First-principles data

FrGa(SO₄)₂ (space group P3̄, trigonal) was studied in r2SCAN + SOC, where its spin splitting of the valence band equals 0.00 meV, its k-linear spin-splitting coefficient of the valence band equals 0.00 eV Å, its conduction band spin-splitting energy equals 0.00 meV and its coefficient α of the linear-in-k spin splitting in the conduction band equals 0.00 eV Å.
Tl₃ScF₆ (space group Fm3̄m, cubic) was studied in r2SCAN + SOC, where its spin splitting of the valence band equals 0.00 meV, its k-linear spin-splitting coefficient of the valence band equals 0.00 eV Å, its conduction band spin-splitting energy equals 0.00 meV and its coefficient α of the linear-in-k spin splitting in the conduction band equals 0.00 eV Å.
Sr₂PbCl₆ (space group P4₂/mnm, tetragonal) was studied in r2SCAN + SOC, where its spin splitting of the valence band equals 0.00 meV, its k-linear spin-splitting coefficient of the valence band equals 0.00 eV Å, its conduction band spin-splitting energy equals 0.00 meV and its coefficient α of the linear-in-k spin splitting in the conduction band equals 0.00 eV Å.
Within r2SCAN + SOC, (NH3OH)Cl (space group P21/c) is found to have a spin splitting of the valence band of 0.00 meV, a k-linear spin-splitting coefficient of the valence band of 0.00 eV Å, a conduction band spin-splitting energy of 0.00 meV and a coefficient α of the linear-in-k spin splitting in the conduction band of 0.00 eV Å.
Ba₂CrN₃ (space group P1̄, triclinic) was studied in r2SCAN + SOC, where its spin splitting of the valence band equals 0.00 meV, its k-linear spin-splitting coefficient of the valence band equals 0.00 eV Å, its conduction band spin-splitting energy equals 0.00 meV and its coefficient α of the linear-in-k spin splitting in the conduction band equals 0.00 eV Å.
Within r2SCAN + SOC, MgNb₂Ir₃Sb₃ (space group Cc, monoclinic) is found to have a spin splitting of the valence band of 60 meV, a conduction band spin-splitting energy of 0.00 meV and a coefficient α of the linear-in-k spin splitting in the conduction band of 0.08 eV Å.
Within r2SCAN + SOC, La2YScO6 (space group P21/c) is found to have a spin splitting of the valence band of 0.00 meV, a k-linear spin-splitting coefficient of the valence band of 0.00 eV Å, a conduction band spin-splitting energy of 0.00 meV and a coefficient α of the linear-in-k spin splitting in the conduction band of 0.00 eV Å.
C₁₇H₁₇N₃O₄ (space group P1, triclinic) was studied in r2SCAN + SOC, where its spin splitting of the valence band equals 0.00 meV and its conduction band spin-splitting energy equals 0.00 meV.
Within r2SCAN + SOC, BaMgZn₂F₈ (space group P1̄, triclinic) is found to have a spin splitting of the valence band of 0.00 meV, a k-linear spin-splitting coefficient of the valence band of 0.00 eV Å, a conduction band spin-splitting energy of 0.00 meV and a coefficient α of the linear-in-k spin splitting in the conduction band of 0.00 eV Å.
Within r2SCAN + SOC, C15H18N4 (space group P-1) is found to have a spin splitting of the valence band of 0.00 meV, a k-linear spin-splitting coefficient of the valence band of 0.00 eV Å, a conduction band spin-splitting energy of 0.00 meV and a coefficient α of the linear-in-k spin splitting in the conduction band of 0.00 eV Å.
LiBaMoN₃ (space group Cmcm, orthorhombic) was studied in r2SCAN + SOC, where its spin splitting of the valence band equals 0.00 meV, its k-linear spin-splitting coefficient of the valence band equals 0.00 eV Å, its conduction band spin-splitting energy equals 0.00 meV and its coefficient α of the linear-in-k spin splitting in the conduction band equals 0.00 eV Å.
C6H10ClNO (space group C2/c) was studied in r2SCAN + SOC, where its spin splitting of the valence band equals 0.00 meV, its k-linear spin-splitting coefficient of the valence band equals 0.00 eV Å, its conduction band spin-splitting energy equals 0.00 meV and its coefficient α of the linear-in-k spin splitting in the conduction band equals 0.00 eV Å.
Within r2SCAN + SOC, NaTl2YF6 (space group C2/m) is found to have a spin splitting of the valence band of 0.00 meV, a k-linear spin-splitting coefficient of the valence band of 0.00 eV Å, a conduction band spin-splitting energy of 0.00 meV and a coefficient α of the linear-in-k spin splitting in the conduction band of 0.00 eV Å.
Ba(BF4)F (space group Pmn21) was studied in r2SCAN + SOC, where its spin splitting of the valence band equals 0.00 meV and its conduction band spin-splitting energy equals 0.00 meV.
K2NaLiS2 (space group Ibam) was studied in r2SCAN + SOC, where its spin splitting of the valence band equals 0.00 meV, its k-linear spin-splitting coefficient of the valence band equals 0.00 eV Å, its conduction band spin-splitting energy equals 0.00 meV and its coefficient α of the linear-in-k spin splitting in the conduction band equals 0.00 eV Å.
Al(HPO₄)(H₂PO₄)·H₂O (space group P2₁/c, monoclinic) was studied in r2SCAN + SOC, where its spin splitting of the valence band equals 0.00 meV, its k-linear spin-splitting coefficient of the valence band equals 0.00 eV Å, its conduction band spin-splitting energy equals 0.00 meV and its coefficient α of the linear-in-k spin splitting in the conduction band equals 0.00 eV Å.